r2SCAN on r2SCAN+rVV10 geometries run on hydroxylated α-Al2O3(0001), with 5.1 terminal OH and 5.1 bridging OH per nm², surface O atom (bonded to Al, and to Si of the adsorbate; 0.1 Å below the adsorbate-free surface's top heavy atom) beside the adsorbed product of the step O-H* + SiH(NMe2)3 → O-SiH(NMe2)2* + HNMe2, coverage 0.73 per nm² (remark: the product may have lower forms) finished: initial-state Bader charge of O (no core hole) = -1.62 e, final-state partial charge on O from Bader analysis, including the charge of the core hole = -0.89 e
r2SCAN on r2SCAN+rVV10 geometries run on clean m-HfO₂(001), surface O atom (bonded to 4 Hf; 2.7 Å below the adsorbate-free surface's top heavy atom) beside intact adsorbed MoF6, surface coverage 0.95 nm⁻² (remark: the surface is metastable, as it has a lower form; partly dissociated, with a bond stretched by over 18%; at best metastable, as a reacted form is lower; a bond of the surface opens) finished: initial-state Bader charge of O (no core hole) = -1.34 e, final-state partial charge on O from Bader analysis, including the charge of the core hole = -0.82 e
r2SCAN on r2SCAN+rVV10 geometries run on OH-terminated α-cristobalite SiO₂(101) bearing 4.9 single Si–OH groups per square nanometer, surface O atom (bonded to Si, and to Zr of the adsorbate; 0.4 Å below the adsorbate-free surface's top heavy atom) beside the adsorbed product of the step O-Zr(NMe2)3* + H → O-Zr(NMe2)2(NMeCH2)* + H2 (earlier: Zr(NMe2)4 binds at O-H and loses NMe2 as HNMe2), surface coverage 0.61 nm⁻² (remark: the product may have lower forms) finished: initial-state Bader charge of O (no core hole) = -1.50 e, final-state partial charge on O from Bader analysis, including the charge of the core hole = -0.86 e
r2SCAN run on gallium(III) phosphide (GaP), substitutional O on the P site complexed with substitutional Si on the Ga site, charge 0, atom: O with 1 Si at 1.62 Å and 1 Ga at 1.97 Å, part of the defect finished: ground-state partial charge on oxygen from Bader analysis = -1.48 e
r2SCAN on r2SCAN+rVV10 geometries run on TiN(111) with a mixed O/OH termination (O:OH = 2:1) filling all sites of the next N layer, surface O atom (bonded to 3 Ti, and to In of the adsorbate; level with the adsorbate-free surface's top heavy atom; one of 2 alike) beside the adsorbed product of the step O-H* + InMe3 → O-InMe2* + CH4, surface coverage 1.08 nm⁻² (remark: an idealized termination; the product may have lower forms) finished: initial-state Bader charge of O (no core hole) = -1.30 e, final-state partial charge on O from Bader analysis, including the charge of the core hole = -0.84 e, full span of initial-state O 1s XPS shifts within the set of like atoms (highest − lowest) = 0.07 eV
r2SCAN run on additional O atom in a-ZrB₂, strongest binding site in one cell, Zr neighbor distances 2.10/2.12/2.14/2.19 Å (remark: a learned potential made the glass) finished: partial charge on oxygen from Bader analysis = -1.37 e, O partial volume (approx.) = 8.6 Å³, Δr_max over all host atoms (found for B) = 0.51 Å
r2SCAN on r2SCAN+rVV10 geometries run on hydroxylated monoclinic ZrO2(-111), with 4.5 bridging OH per nm², surface O atom (bonded to H and Zr; accepting an H bond from O; 0.3 Å above the adsorbate-free surface's top heavy atom) beside intact adsorbed CO2, coverage 0.75 per nm² (remark: a bond of the surface opens) finished: initial-state Bader charge of O (no core hole) = -1.33 e, final-state partial charge on O from Bader analysis, including the charge of the core hole = -0.81 e
r2SCAN run on HfZrO4 in Pc, Al on Hf's site next to Y on Zr's site, polar orthorhombic phase, Hf and Zr in alternate (001) planes, charge -2 finished: Q_O (Bader, single atom at r = 1.1 Å from the defect centre) = -1.45 e, Q_O (Bader, single atom at r = 1.8 Å from the defect centre) = -1.41 e, Q_O (Bader, single atom at r = 2.4 Å from the defect centre) = -1.33 e, Q_O (Bader, single atom at r = 2.7 Å from the defect centre) = -1.35 e, Q_O (Bader, single atom at r = 2.8 Å from the defect centre) = -1.41 e, Q_O (Bader, single atom at r = 3.0 Å from the defect centre) = -1.41 e
r2SCAN run on tetragonal STO in I4/mcm, tetragonal, substitutional Rh on the Ti site, charge -1, atom: O with 1 Ti at 1.88 Å, 1 Rh at 2.00 Å and 4 Sr at 2.68 to 2.84 Å, 2.0 Å from the defect finished: ground-state partial charge on oxygen from Bader analysis = -1.21 e, O Bader charge variation ΔQ with respect to the perfect lattice = 0.10 e
r2SCAN on r2SCAN+rVV10 geometries run on adsorbate-free Ru(0001), O atom (bonded to C, and to Ru of the surface; one of 2 alike) of intact adsorbed Co(CO)3(NO), surface coverage 0.99 nm⁻² (remark: partly dissociated, with a bond stretched by over 18%) finished: initial-state Bader charge of O (no core hole) = -1.13 e, final-state partial charge on O from Bader analysis, including the charge of the core hole = -0.76 e, gain in QTAIM electron population of the adsorbate due to the core hole (exaggerates the charge transfer) = 0.86
r2SCAN run on zinc(II) oxide (ZnO), substitutional Ag on the Zn site complexed with substitutional F on the O site, charge 0, atom: O with 3 Zn at 1.91 to 1.93 Å and 1 Ag at 2.23 Å, 2.2 Å from the defect finished: ground-state partial charge on oxygen from Bader analysis = -1.23 e, O Bader charge variation ΔQ with respect to the perfect lattice = 0.04 e
r2SCAN on r2SCAN+rVV10 geometries run on hydroxylated anatase TiO2(001), with 4.7 terminal OH per nm², O atom (bonded to Mo) of intact adsorbed MoOCl4, coverage 0.78 per nm² (remark: the real surface's full reconstruction is left out; less sure, as electrons probably drifted into a level that the hole pulls down) finished: final-state partial charge on O from Bader analysis, including the charge of the core hole = -0.45 e, gain in QTAIM electron population of the adsorbate due to the core hole (exaggerates the charge transfer) = 0.17
r2SCAN run on zircon (ZrSiO₄), substitutional N on the O site complexed with substitutional N on the O site, in the q = 0 charge state finished: Q_O (Bader, single atom at r = 5.5 Å from the defect centre) = -1.48 e, Q_Zr (Bader, single atom at r = 5.7 Å from the defect centre) = 2.75 e
r2SCAN on r2SCAN+rVV10 geometries run on p(2×1)-O/Mo(110) (0.5 ML, threefold hollow), O atom (bonded to Mo, and to 3 Mo of the surface) of intact adsorbed MoOCl4, surface coverage 0.89 nm⁻² (remark: partly dissociated, with a bond stretched by over 18%; at best metastable, as a reacted form is lower) finished: initial-state Bader charge of O (no core hole) = -1.15 e, final-state partial charge on O from Bader analysis, including the charge of the core hole = -0.79 e, gain in QTAIM electron population of the adsorbate due to the core hole (exaggerates the charge transfer) = 0.74
r2SCAN run on bixbyite scandia, substitutional Al on the Sc site complexed with a vacancy on the O sublattice, charge 0, on the Sc site with 6 O at 2.12 Å, atom: O with 1 Al at 1.97 Å and 3 Sc at 2.10 to 2.16 Å, 2.0 Å from the defect (remark: the vacancy's electrons may be shared out unevenly) finished: ground-state partial charge on oxygen from Bader analysis = -1.47 e, O Bader charge variation ΔQ with respect to the perfect lattice = -0.09 e
r2SCAN on r2SCAN+rVV10 geometries run on bare Ge(100) slab with p(2×2) dimer buckling, O atom (bonded to C; O-C 1.14 Å; one of 5 alike) of intact adsorbed dicobalt hexacarbonyl tert-butylacetylene, surface coverage 0.78 nm⁻² (remark: partly dissociated, with a bond stretched by over 18%; less sure, as electrons probably drifted into a level that the hole pulls down) finished: final-state partial charge on O from Bader analysis, including the charge of the core hole = -0.69 e, gain in QTAIM electron population of the adsorbate due to the core hole (exaggerates the charge transfer) = 0.33
r2SCAN on r2SCAN+rVV10 geometries run on 4H-SiC(0001) surface with one OH bonded to each topmost Si atom, surface O atom (bonded to Si, and to C of the adsorbate; level with the adsorbate-free surface's top heavy atom) beside reacted CF2 (turned into CHF2 (with H from the slab, on O)), surface coverage 1.02 nm⁻² (remark: an idealized termination; other products may be lower) finished: initial-state Bader charge of O (no core hole) = -1.44 e, final-state partial charge on O from Bader analysis, including the charge of the core hole = -0.82 e
r2SCAN run on indium(III) phosphide (InP), substitutional Be on the In site complexed with substitutional O on the P site, charge +2, atom: O with 1 Be at 1.50 Å and 1 P at 1.61 Å, part of the defect finished: ground-state partial charge on oxygen from Bader analysis = -1.60 e
r2SCAN on r2SCAN+rVV10 geometries run on (OH + H)/AlN(101̄0) (one Al-OH bond per top Al, one N-H bond per top N), surface O atom (bonded to H and Al, and to Zr of the adsorbate; donating an H bond to O; level with the adsorbate-free surface's top heavy atom; one of 2 alike) beside intact adsorbed ZrCl4, surface coverage 1.08 nm⁻² (remark: the surface is metastable, as it has a lower form) finished: initial-state Bader charge of O (no core hole) = -1.49 e, final-state partial charge on O from Bader analysis, including the charge of the core hole = -0.91 e
r2SCAN run on β-gallium(III) oxide in C2/m, monoclinic, substitutional Ca on the Ga site complexed with substitutional Ge on the Ga site, charge state 0, at two Ga sites coordinated by 6 O at 1.94–2.07 Å and 4 O at 1.84–1.87 Å, respectively finished: Q_O (Bader, single atom at r = 1.0 Å from the defect centre) = -1.32 e, Q_O (Bader, single atom at r = 2.3 Å from the defect centre) = -1.29 e, Q_O (Bader, single atom at r = 2.4 Å from the defect centre) = -1.32 e, Q_O (Bader, single atom at r = 2.5 Å from the defect centre) = -1.32 e, Bader charge of one Ga atom 2.8 Å from the defect center (lower value of the 2 types at that distance) = 1.92 e, Bader charge on a single Ga atom at 2.8 Å from the defect centre, the higher of 2 distinct values there = 2.00 e
r2SCAN run on divanadium nitride (V₂N) in P3̄1m, trigonal, O bound to the V vacancy, O coordinated by 5 V and 2 N finished: q_Bader(O) = -1.25 e, O Bader volume = 9.1 Å³
r2SCAN on r2SCAN+rVV10 geometries run on bare RuAl (110) substrate, O atom (bonded to C; O-C 1.18 Å; one of 2 alike) of intact adsorbed dicobalt hexacarbonyl tert-butylacetylene, surface coverage 1.00 nm⁻² (remark: partly dissociated, with a bond stretched by over 18%; at best metastable, as a reacted form is lower) finished: initial-state Bader charge of O (no core hole) = -1.17 e, final-state partial charge on O from Bader analysis, including the charge of the core hole = -0.76 e, gain in QTAIM electron population of the adsorbate due to the core hole (exaggerates the charge transfer) = 0.93, full span of initial-state O 1s XPS shifts within the set of like atoms (highest − lowest) = 0.25 eV
r2SCAN on r2SCAN+rVV10 geometries run on NH₂/NH-terminated β-Si₃N₄(0001) with 6.0 NH₂ nm⁻² and 6.0 NH nm⁻², O atom (in a molecule with no bond to the surface; bonded to C and Si; one of 4 alike) of intact adsorbed Si(OEt)4, surface coverage 0.67 nm⁻² finished: initial-state Bader charge of O (no core hole) = -1.40 e, final-state partial charge on O from Bader analysis, including the charge of the core hole = -0.78 e, gain in QTAIM electron population of the adsorbate due to the core hole (exaggerates the charge transfer) = 0.05, full span of initial-state O 1s XPS shifts within the set of like atoms (highest − lowest) = 0.21 eV
r2SCAN on r2SCAN+rVV10 geometries run on hydroxylated bixbyite In₂O₃(111) surface with 3.4 bridging OH groups per nm², surface O atom (bonded to 3 In, and to Si of the adsorbate; 0.3 Å below the adsorbate-free surface's top heavy atom) beside the adsorbed product of the step O-H* + Si2Cl6 → O-Si(SiCl3)Cl2* + HCl (SiCl3 = trichlorosilyl), surface coverage 0.56 nm⁻² (remark: the product may have lower forms) finished: initial-state Bader charge of O (no core hole) = -1.49 e, final-state partial charge on O from Bader analysis, including the charge of the core hole = -0.91 e
r2SCAN on r2SCAN+rVV10 geometries run on (2×1)-reconstructed Si(100) surface with each dimer atom capped by one H, O atom (bonded to Mo, and to Si of the surface) of intact adsorbed MoOCl4, surface coverage 0.85 nm⁻² (remark: partly dissociated, with a bond stretched by over 18%; at best metastable, as a reacted form is lower; a bond of the surface opens) finished: initial-state Bader charge of O (no core hole) = -1.32 e, final-state partial charge on O from Bader analysis, including the charge of the core hole = -0.84 e, gain in QTAIM electron population of the adsorbate due to the core hole (exaggerates the charge transfer) = 0.18
r2SCAN run on magnesia (MgO), substitutional Na on the Mg site, charge -1, atom: O with 5 Mg at 2.00 to 2.09 Å and 1 Na at 2.22 Å, 2.2 Å from the defect finished: ground-state partial charge on oxygen from Bader analysis = -1.66 e, O Bader charge variation ΔQ with respect to the perfect lattice = 0.01 e
r2SCAN run on cubic yttria, substitutional Al on the Y site complexed with substitutional Zr on the Y site, q = -1, 6-fold coordinated Y site, host Y–O bond lengths 2.25–2.33 Å finished: Q_O (Bader, single atom at r = 3.2 Å from the defect centre) = -1.44 e, Q_Y (Bader, single atom at r = 3.4 Å from the defect centre) = 2.21 e, mean Bader charge on 2 O atoms at 3.6 Å from the defect centre = -1.45 e, Q_Y (Bader, single atom at r = 3.8 Å from the defect centre) = 2.12 e, Q_O (Bader, single atom at r = 3.9 Å from the defect centre) = -1.43 e, Q_Y (Bader, single atom at r = 4.3 Å from the defect centre) = 2.10 e
r2SCAN on r2SCAN+rVV10 geometries run on bare Si0.5Ge0.5(100), with buckled dimers (p(2×2)), O atom (bonded to 2 O) of intact adsorbed O3, coverage 0.82 per nm² (remark: one random arrangement of the alloy; at best metastable, as a reacted form is lower; less sure, as electrons probably drifted into a level that the hole pulls down) finished: final-state partial charge on O from Bader analysis, including the charge of the core hole = -0.03 e, gain in QTAIM electron population of the adsorbate due to the core hole (exaggerates the charge transfer) = 0.65
r2SCAN run on rutile germania, substitutional Ga on the Ge site complexed with substitutional Sb on the Ge site, in the q = 0 charge state finished: mean Bader charge on 2 O atoms at 1.3 Å from the defect centre = -1.29 e, mean Bader charge on 2 O atoms at 2.4 Å from the defect centre = -1.29 e, mean Bader charge on 2 O atoms at 2.5 Å from the defect centre = -1.30 e, mean Bader charge on 4 O atoms at 3.2 Å from the defect centre = -1.29 e, mean Bader charge on 2 O atoms at 3.7 Å from the defect centre = -1.30 e, Q_Ge (Bader, single atom at r = 4.3 Å from the defect centre) = 2.59 e
r2SCAN run on HfSiO4 in I41/amd, vacancy of Hf next to a vacancy of O, charge 0 finished: Q_O (Bader, single atom at r = 3.0 Å from the defect centre) = -0.84 e, Bader charge of one O atom 3.2 Å from the defect center (lower value of the 2 types at that distance) = -1.49 e, Bader charge on a single O atom at 3.2 Å from the defect centre, the higher of 2 distinct values there = -1.42 e, Q_O (Bader, single atom at r = 3.3 Å from the defect centre) = -1.48 e, Q_Si (Bader, single atom at r = 3.3 Å from the defect centre) = 3.18 e, mean Bader charge on 2 O atoms at 3.4 Å from the defect centre = -1.47 e